At the DD-r2SCANH with spin-orbit coupling level, tetragonal NaCsS (space group P4/nmm) shows a calculated band-gap energy of 4.66 eV.